First-principles data

r2SCAN+U gives FeCoSr2O6 in I4/mmm a real relative permittivity (n² − k²) at 633 nm of 4.4 and an imaginary part of the relative permittivity at 633 nm of 9.4. r²SCAN predicts that SrAg2In6 in P4/mmm has a real relative permittivity (n² − k²) at 633 nm of -27 and an imaginary part of the relative permittivity at 633 nm of 21. r²SCAN predicts that PtYbSi in Pnma has a real relative permittivity (n² − k²) at 633 nm of -1.3 and an imaginary part of the relative permittivity at 633 nm of 12. r2SCAN+rVV10 gives Zr2SbSe2 in R-3m a real relative permittivity (n² − k²) at 633 nm of 7.3 and an imaginary part of the relative permittivity at 633 nm of 9.7. r²SCAN predicts that Pt3RhMo in Cm has a real relative permittivity (n² − k²) at 633 nm of -5.7 and an imaginary part of the relative permittivity at 633 nm of 48. r²SCAN predicts that NiDyP in P63/mmc has a real relative permittivity (n² − k²) at 633 nm of -1.5 and an imaginary part of the relative permittivity at 633 nm of 13. r²SCAN gives CoPt5Zn4 in P4/mmm a real relative permittivity (n² − k²) at 633 nm of -6.0 and an imaginary part of the relative permittivity at 633 nm of 17. r²SCAN predicts that Pd12YB4 in Im-3 has a real relative permittivity (n² − k²) at 633 nm of -5.0 and an imaginary part of the relative permittivity at 633 nm of 22. r²SCAN gives Ca8Ag2Al in C2/m a real relative permittivity (n² − k²) at 633 nm of -9.2 and an imaginary part of the relative permittivity at 633 nm of 9.2. r²SCAN predicts that V4NiGa in Cmmm has a real relative permittivity (n² − k²) at 633 nm of -1.8 and an imaginary part of the relative permittivity at 633 nm of 22. r²SCAN gives BaSc4Zn5 in P4/mmm a real relative permittivity (n² − k²) at 633 nm of -0.58 and an imaginary part of the relative permittivity at 633 nm of 16. r2SCAN+rVV10 predicts that Bi4Zn3Ca2 in Cmce has a real relative permittivity (n² − k²) at 633 nm of 9.1 and an imaginary part of the relative permittivity at 633 nm of 34. r²SCAN predicts that VNi5Zn2 in I4/mmm has a real relative permittivity (n² − k²) at 633 nm of -8.5 and an imaginary part of the relative permittivity at 633 nm of 40. r²SCAN predicts that Ga4Ir2ZrSc in Amm2 has a real relative permittivity (n² − k²) at 633 nm of -2.2 and an imaginary part of the relative permittivity at 633 nm of 18. r²SCAN gives Ba2Au6AlBi in R-3m a real relative permittivity (n² − k²) at 633 nm of -4.3 and an imaginary part of the relative permittivity at 633 nm of 18. r2SCAN+rVV10 gives AuIr3La8Te4 in R-3m a real relative permittivity (n² − k²) at 633 nm of 9.0 and an imaginary part of the relative permittivity at 633 nm of 5.1. r²SCAN gives Zn3Au2CuHf2Sc in Amm2 a real relative permittivity (n² − k²) at 633 nm of -2.5 and an imaginary part of the relative permittivity at 633 nm of 25. r²SCAN predicts that ScGa3Al2 in Cmmm has a real relative permittivity (n² − k²) at 633 nm of -16 and an imaginary part of the relative permittivity at 633 nm of 42. r²SCAN predicts that Co5Mn in P4/mmm has a real relative permittivity (n² − k²) at 633 nm of -2.0 and an imaginary part of the relative permittivity at 633 nm of 18. r²SCAN gives Cu2AgAu2Al2 in C2/m a real relative permittivity (n² − k²) at 633 nm of -13 and an imaginary part of the relative permittivity at 633 nm of 15. r²SCAN predicts that Au2AgPd in Fm-3m has a real relative permittivity (n² − k²) at 633 nm of -7.1 and an imaginary part of the relative permittivity at 633 nm of 13. r²SCAN predicts that Pd3MgSb in P2/m has a real relative permittivity (n² − k²) at 633 nm of -5.4 and an imaginary part of the relative permittivity at 633 nm of 18. r²SCAN gives AlAu4Ti in Cmmm a real relative permittivity (n² − k²) at 633 nm of 2.3 and an imaginary part of the relative permittivity at 633 nm of 25. r²SCAN gives SnAu6Mg2 in C2/m a real relative permittivity (n² − k²) at 633 nm of -20 and an imaginary part of the relative permittivity at 633 nm of 16. r²SCAN gives AlIr3Y2 in R-3m a real relative permittivity (n² − k²) at 633 nm of 2.4 and an imaginary part of the relative permittivity at 633 nm of 19. r²SCAN predicts that In2MgBa3 in P4/mmm has a real relative permittivity (n² − k²) at 633 nm of -8.1 and an imaginary part of the relative permittivity at 633 nm of 12. r²SCAN gives SnP2 in Pa-3 a real relative permittivity (n² − k²) at 633 nm of 20 and an imaginary part of the relative permittivity at 633 nm of 17. r²SCAN predicts that Pd3Ca2Ge2 in C2/m has a real relative permittivity (n² − k²) at 633 nm of -3.8 and an imaginary part of the relative permittivity at 633 nm of 13. r2SCAN+rVV10 predicts that Bi3Pd2Ba2 in Cmcm has a real relative permittivity (n² − k²) at 633 nm of 0.20 and an imaginary part of the relative permittivity at 633 nm of 14. r²SCAN gives BaScO3 in Pm-3m a real relative permittivity (n² − k²) at 633 nm of 0.51 and an imaginary part of the relative permittivity at 633 nm of 1.4. r2SCAN+rVV10 predicts that SnTeSe4 in P2/m has a real relative permittivity (n² − k²) at 633 nm of 18 and an imaginary part of the relative permittivity at 633 nm of 10. r²SCAN predicts that Zn3CoSr in Pm-3m has a real relative permittivity (n² − k²) at 633 nm of -2.7 and an imaginary part of the relative permittivity at 633 nm of 18.